Simulation summary

## cotunnite strontium difluoride
DFT-r2SCAN results
static k value: 9.4
measured: SrF2 (Fm-3m): static permittivity = 6.6

## PbTi(BO3)2 (space group R-3)
DFT-HSE06 results
static k value: 44.3